Calculated properties

Ag5Al2Ga2 [C2/m] was studied in DFT-r2SCAN, where its mean Bader basin volume (Ag) equals 18.8 Å³, its mean Bader basin volume (Ga) equals 16.4 Å³ and its mean Bader basin volume (Al) equals 12.9 Å³.

Ca2Cs2NpS6 [C2/m] was studied in r2SCAN+rVV10, where its mean Bader basin volume (Cs) equals 37.3 Å³, its mean Bader basin volume (Ca) equals 13.5 Å³, its mean Bader basin volume (Np) equals 17.2 Å³ and its mean Bader basin volume (S) equals 33.7 Å³.

Within DFT-r2SCAN, bismuth tungsten oxide [Cmc2_1] is found to have a mean Bader basin volume (Bi) of 18.4 Å³, a mean Bader basin volume (W) of 8.9 Å³ and a mean Bader basin volume (O) of 12.8 Å³.

Within DFT-r2SCAN, GaGe11La2Mn12 [Cm] is found to have a mean Bader basin volume (La) of 20.2 Å³, a mean Bader basin volume (Mn) of 13.0 Å³, a mean Bader basin volume (Ga) of 18.0 Å³ and a mean Bader basin volume (Ge) of 19.9 Å³.

Within r2SCAN+U+rVV10, NaPbCu2Cl6 [P1] is found to have a mean Bader basin volume (Na) of 9.9 Å³, a mean Bader basin volume (Pb) of 24.5 Å³, a mean Bader basin volume (Cu) of 11.5 Å³ and a mean Bader basin volume (Cl) of 27.6 Å³.

SrMg9Ga3 [C2/m] was studied in DFT-r2SCAN, where its mean Bader basin volume (Sr) equals 21.9 Å³, its mean Bader basin volume (Mg) equals 12.6 Å³ and its mean Bader basin volume (Ga) equals 47.9 Å³.

Within DFT-r2SCAN, La2MnCuAs2O2 [P-4m2] is found to have a mean Bader basin volume (La) of 19.8 Å³, a mean Bader basin volume (Mn) of 13.2 Å³, a mean Bader basin volume (Cu) of 14.6 Å³, a mean Bader basin volume (As) of 27.5 Å³ and a mean Bader basin volume (O) of 13.4 Å³.

C10H17BN4O5 [P21] was studied in r2SCAN+rVV10, where its mean Bader basin volume (C) equals 8.0 Å³, its mean Bader basin volume (H) equals 5.2 Å³, its mean Bader basin volume (B) equals 2.6 Å³, its mean Bader basin volume (O) equals 16.1 Å³ and its mean Bader basin volume (N) equals 15.4 Å³.

Within DFT-r2SCAN, MgIn3Sn3 [R-3] is found to have a mean Bader basin volume (Mg) of 8.9 Å³, a mean Bader basin volume (In) of 27.2 Å³ and a mean Bader basin volume (Sn) of 30.2 Å³.

HfRuZr4 [C2/m] was studied in DFT-r2SCAN, where its mean Bader basin volume (Hf) equals 20.2 Å³, its mean Bader basin volume (Zr) equals 19.1 Å³ and its mean Bader basin volume (Ru) equals 28.5 Å³.

Within DFT-r2SCAN, ScCo4Ru [F-43m] is found to have a mean Bader basin volume (Sc) of 9.7 Å³, a mean Bader basin volume (Co) of 12.2 Å³ and a mean Bader basin volume (Ru) of 18.1 Å³.

Within r2SCAN+rVV10, Cs2Pb2Se3 [C2/c] is found to have a mean Bader basin volume (Cs) of 38.6 Å³, a mean Bader basin volume (Pb) of 29.4 Å³ and a mean Bader basin volume (Se) of 38.8 Å³.

Within DFT-r2SCAN, Sc6Ag2Al [Immm] is found to have a mean Bader basin volume (Sc) of 16.4 Å³, a mean Bader basin volume (Ag) of 31.2 Å³ and a mean Bader basin volume (Al) of 38.4 Å³.

Within DFT-r2SCAN, Mg4RhZn3 [P4/mmm] is found to have a mean Bader basin volume (Mg) of 5.9 Å³, a mean Bader basin volume (Rh) of 31.4 Å³ and a mean Bader basin volume (Zn) of 25.3 Å³.

K2Na2O13Sm4Ta2 [C2/c] was studied in DFT-r2SCAN, where its mean Bader basin volume (K) equals 19.3 Å³, its mean Bader basin volume (Na) equals 8.1 Å³, its mean Bader basin volume (Sm) equals 15.6 Å³, its mean Bader basin volume (Ta) equals 10.4 Å³ and its mean Bader basin volume (O) equals 15.9 Å³.

Within r2SCAN+rVV10, As2Fr4O5 [Cm] is found to have a mean Bader basin volume (Fr) of 38.8 Å³, a mean Bader basin volume (As) of 22.6 Å³ and a mean Bader basin volume (O) of 16.9 Å³.

Within DFT-r2SCAN, CuLaPtSn2 [P2_1/m] is found to have a mean Bader basin volume (La) of 23.1 Å³, a mean Bader basin volume (Pt) of 26.3 Å³, a mean Bader basin volume (Cu) of 17.1 Å³ and a mean Bader basin volume (Sn) of 22.1 Å³.

AcNRhSi [P4/nmm] was studied in DFT-r2SCAN, where its mean Bader basin volume (Ac) equals 23.1 Å³, its mean Bader basin volume (Rh) equals 19.4 Å³, its mean Bader basin volume (Si) equals 9.6 Å³ and its mean Bader basin volume (N) equals 17.3 Å³.

Bi2PPd6 [Fm-3m] was studied in DFT-r2SCAN, where its mean Bader basin volume (Pd) equals 17.4 Å³, its mean Bader basin volume (Bi) equals 21.8 Å³ and its mean Bader basin volume (P) equals 11.8 Å³.

Within r2SCAN+rVV10, AsNaTe2Zr2 [R-3m] is found to have a mean Bader basin volume (Na) of 9.7 Å³, a mean Bader basin volume (Zr) of 15.1 Å³, a mean Bader basin volume (As) of 26.7 Å³ and a mean Bader basin volume (Te) of 41.5 Å³.

Within DFT-r2SCAN, O6Ru2Zn [P4_2/mnm] is found to have a mean Bader basin volume (Zn) of 8.4 Å³, a mean Bader basin volume (Ru) of 9.8 Å³ and a mean Bader basin volume (O) of 11.3 Å³.

Na2Lu(CO3)(PO4) [P21/m] was studied in DFT-r2SCAN, where its mean Bader basin volume (Na) equals 8.9 Å³, its mean Bader basin volume (Lu) equals 12.1 Å³, its mean Bader basin volume (C) equals 3.5 Å³, its mean Bader basin volume (P) equals 2.8 Å³ and its mean Bader basin volume (O) equals 17.0 Å³.

Within r2SCAN+U, K2BaPu3O12 [P-1] is found to have a mean Bader basin volume (K) of 22.4 Å³, a mean Bader basin volume (Ba) of 23.1 Å³, a mean Bader basin volume (Pu) of 13.5 Å³ and a mean Bader basin volume (O) of 16.6 Å³.

Within r2SCAN+rVV10, La6Rh2IrTe3 [C2/m] is found to have a mean Bader basin volume (La) of 23.1 Å³, a mean Bader basin volume (Rh) of 31.6 Å³, a mean Bader basin volume (Ir) of 33.2 Å³ and a mean Bader basin volume (Te) of 41.1 Å³.

Fr2LiYI6 [Fm-3m] was studied in r2SCAN+rVV10, where its mean Bader basin volume (Fr) equals 46.1 Å³, its mean Bader basin volume (Li) equals 4.2 Å³, its mean Bader basin volume (Y) equals 15.6 Å³ and its mean Bader basin volume (I) equals 51.6 Å³.

AuInNb4 [Cmmm] was studied in DFT-r2SCAN, where its mean Bader basin volume (Nb) equals 17.2 Å³, its mean Bader basin volume (Au) equals 22.9 Å³ and its mean Bader basin volume (In) equals 18.5 Å³.

Within r2SCAN+rVV10, BiCs2LaS4 [P2/m] is found to have a mean Bader basin volume (Cs) of 36.8 Å³, a mean Bader basin volume (La) of 21.4 Å³, a mean Bader basin volume (Bi) of 22.9 Å³ and a mean Bader basin volume (S) of 32.9 Å³.

NiPd2Sb6 [P-31m] was studied in DFT-r2SCAN, where its mean Bader basin volume (Ni) equals 15.3 Å³, its mean Bader basin volume (Pd) equals 19.5 Å³ and its mean Bader basin volume (Sb) equals 25.7 Å³.

Within r2SCAN+U, BiFeO6Sr2 [P2_1/c] is found to have a mean Bader basin volume (Sr) of 16.0 Å³, a mean Bader basin volume (Bi) of 12.2 Å³, a mean Bader basin volume (Fe) of 7.5 Å³ and a mean Bader basin volume (O) of 13.5 Å³.

CuSb [Cmcm] was studied in DFT-r2SCAN, where its mean Bader basin volume (Cu) equals 15.0 Å³ and its mean Bader basin volume (Sb) equals 27.0 Å³.

Within DFT-r2SCAN, FeCo4Al5 [P4/mmm] is found to have a mean Bader basin volume (Fe) of 17.3 Å³, a mean Bader basin volume (Co) of 18.0 Å³ and a mean Bader basin volume (Al) of 5.4 Å³.

Within DFT-r2SCAN, Ca2In6Mg [P6/mmm] is found to have a mean Bader basin volume (Ca) of 15.4 Å³, a mean Bader basin volume (Mg) of 10.4 Å³ and a mean Bader basin volume (In) of 32.0 Å³.